{"formula": "Mo(NH₂)I₄(ad) → Mo(HI)(NH)I₃(ad) step on the Mo/N termination of β-Mo₂N(001)", "xc": "harmonic transition-state theory on RPBE//rev-vdW-DF2", "remark": "close to its periodic image, so may depend on the cell's size; only an estimate, as no saddle converged", "decadic logarithm of the forward rate coefficient in s⁻¹ at 200 °C": -1.0, "decadic logarithm of the forward rate coefficient in s⁻¹ at 300 °C": 1.8, "decadic logarithm of the forward rate coefficient in s⁻¹ at 400 °C": 3.8}
{"formula": "the reaction Rh(CH2CHCHCH2)(Cp)* → Rh(CH2CHCHCH)(Cp)* + H* on Rh(100)", "xc": "harmonic transition-state theory on r²SCAN+rVV10//rev-vdW-DF2", "remark": "the same calculation in rev-vdW-DF2 missed its lab check on barriers; an adsorbate's ring lies on the surface, and has nearly left its metal; it probably has a faster way to split", "decadic logarithm of the forward rate coefficient in s⁻¹ at 200 °C": 6.1, "decadic logarithm of the forward rate coefficient in s⁻¹ at 300 °C": 7.3, "decadic logarithm of the forward rate coefficient in s⁻¹ at 400 °C": 8.2, "lg(k_rev/s⁻¹) at 300 °C, site-normalised, unit coverages": 3.1}
{"formula": "CH₂* dissociation to CH* + H* at the (100) surface of iridium", "xc": "harmonic transition-state theory on RPBE//rev-vdW-DF2", "decadic logarithm of the forward rate coefficient in s⁻¹ at 200 °C": 10.9, "decadic logarithm of the forward rate coefficient in s⁻¹ at 300 °C": 11.3, "decadic logarithm of the forward rate coefficient in s⁻¹ at 400 °C": 11.6, "lg(k_rev/s⁻¹) at 300 °C, site-normalised, unit coverages": 4.0}
{"formula": "the reaction Si2Cl6* → SiCl2SiCl3* + Cl* on Ni-terminated δ-Ni2Si(100) (axes b < a < c) precovered with 1.9 PF3 per nm²", "case": "1.05 nm² cell", "xc": "harmonic transition-state theory on optB88-vdW//rev-vdW-DF2", "remark": "the same calculation in rev-vdW-DF2 missed its lab check on clean surfaces' barriers; may be too fast, as any rise to the separated fragments isn't counted", "decadic logarithm of the forward rate coefficient in s⁻¹ at 200 °C": 7.9, "decadic logarithm of the forward rate coefficient in s⁻¹ at 300 °C": 8.7, "decadic logarithm of the forward rate coefficient in s⁻¹ at 400 °C": 9.2}
{"formula": "splitting of chemisorbed CH₃CH(CH₃)NCHCH₃ into adsorbed CH₃CH(CH₃)NCCH₃ and a hydrogen adatom on Al-terminated NiAl(100)", "xc": "harmonic transition-state theory on r²SCAN+rVV10//rev-vdW-DF2", "remark": "the same calculation in rev-vdW-DF2 missed its lab check on barriers", "decadic logarithm of the forward rate coefficient in s⁻¹ at 200 °C": 9.3, "decadic logarithm of the forward rate coefficient in s⁻¹ at 300 °C": 10.0, "decadic logarithm of the forward rate coefficient in s⁻¹ at 400 °C": 10.5, "lg(k_rev/s⁻¹) at 300 °C, site-normalised, unit coverages": 7.8, "log10 γ at 300 °C, γ = reaction probability per gas-surface collision": 0.0}
{"formula": "the reaction SiHBr3* → SiHBr2* + Br* on Si/Ti-terminated C54-TiSi2(131) (axes a < b < c)", "xc": "harmonic transition-state theory on RPBE//rev-vdW-DF2", "remark": "it probably has a faster way to split; further bonds break past the saddle", "decadic logarithm of the forward rate coefficient in s⁻¹ at 200 °C": 12.3, "decadic logarithm of the forward rate coefficient in s⁻¹ at 300 °C": 12.4, "decadic logarithm of the forward rate coefficient in s⁻¹ at 400 °C": 12.5, "lg(k_rev/s⁻¹) at 300 °C, site-normalised, unit coverages": -5.7, "log10 γ at 300 °C, γ = reaction probability per gas-surface collision": -2.9}
{"formula": "the reaction SiH2Cl2* → SiH2Cl* + Cl* on Si-terminated CoSi2(111) precovered with 4.0 (Cp) per nm²", "case": "1.49 nm² cell", "xc": "harmonic transition-state theory on r²SCAN+rVV10//rev-vdW-DF2", "remark": "the same calculation in rev-vdW-DF2 missed its lab check on clean surfaces' barriers; the layer has a lower arrangement that the search missed; the barrier may be too low, as DFT didn't follow the whole path", "decadic logarithm of the forward rate coefficient in s⁻¹ at 200 °C": -6.1, "decadic logarithm of the forward rate coefficient in s⁻¹ at 300 °C": -2.8, "decadic logarithm of the forward rate coefficient in s⁻¹ at 400 °C": -0.4, "log10 of the reactive sticking coefficient at 300 °C, neglecting site blocking by the layer": -14.9}
{"formula": "the reaction SiF2I* → SiF2* + I* on Si-terminated ZrSi2(021) (axes c < a < b)", "xc": "harmonic transition-state theory on r²SCAN+rVV10//rev-vdW-DF2", "remark": "the same calculation in rev-vdW-DF2 missed its lab check on barriers", "decadic logarithm of the forward rate coefficient in s⁻¹ at 200 °C": 8.4, "decadic logarithm of the forward rate coefficient in s⁻¹ at 300 °C": 9.1, "decadic logarithm of the forward rate coefficient in s⁻¹ at 400 °C": 9.7, "lg(k_rev/s⁻¹) at 300 °C, site-normalised, unit coverages": 0.6}
{"formula": "reaction Hf(CpH)(NH2)CpCl* → Hf(CpH)(NH2)(Cp)* + Cl* on Hf/N-terminated HfN(100)", "xc": "harmonic transition-state theory on r²SCAN+rVV10//rev-vdW-DF2", "remark": "the same calculation in rev-vdW-DF2 missed its lab check on barriers", "decadic logarithm of the forward rate coefficient in s⁻¹ at 200 °C": 9.8, "decadic logarithm of the forward rate coefficient in s⁻¹ at 300 °C": 10.3, "decadic logarithm of the forward rate coefficient in s⁻¹ at 400 °C": 10.8, "lg(k_rev/s⁻¹) at 300 °C, site-normalised, unit coverages": 9.2}
{"formula": "reaction Al(N(CH3)2)2Cl* → Al(N(CH3)2)2* + Cl* on Al/Cu-terminated θ-CuAl2(101)", "xc": "harmonic transition-state theory on RPBE//rev-vdW-DF2", "decadic logarithm of the forward rate coefficient in s⁻¹ at 200 °C": 9.4, "decadic logarithm of the forward rate coefficient in s⁻¹ at 300 °C": 10.2, "decadic logarithm of the forward rate coefficient in s⁻¹ at 400 °C": 10.8, "lg(k_rev/s⁻¹) at 300 °C, site-normalised, unit coverages": 13.1, "log10 γ at 300 °C, γ = reaction probability per gas-surface collision": -2.1}
{"formula": "HCOOH* dissociation into COOH* + H* on the Ru(0001) surface at an acac coverage of 2.5 nm⁻²", "case": "1.59 nm² cell, acac: acetylacetonate", "xc": "harmonic transition-state theory on optB88-vdW//rev-vdW-DF2", "remark": "the same calculation in rev-vdW-DF2 missed its lab check on clean surfaces' barriers; the saddle is mainly another motion than the bond's breaking", "decadic logarithm of the forward rate coefficient in s⁻¹ at 200 °C": 11.3, "decadic logarithm of the forward rate coefficient in s⁻¹ at 300 °C": 11.6, "decadic logarithm of the forward rate coefficient in s⁻¹ at 400 °C": 11.8, "lg(k_rev/s⁻¹) at 300 °C, site-normalised, unit coverages": 2.2}
{"formula": "step in which adsorbed CH₂C(O)CHCHCHCH and adsorbed O react to give adsorbed CH₂C(O)CHCHCHC and adsorbed OH on Pt(111)", "xc": "harmonic transition-state theory on rev-vdW-DF2", "remark": "this method missed its lab check on barriers", "log10 of the forward rate constant in site⁻¹ s⁻¹ at 200 °C and unit coverages": -1.4, "log10 of the forward rate constant in site⁻¹ s⁻¹ at 300 °C and unit coverages": 1.1, "log10 of the forward rate constant in site⁻¹ s⁻¹ at 400 °C and unit coverages": 2.9, "lg(k_rev/s⁻¹) at 300 °C, site-normalised, unit coverages": 2.1}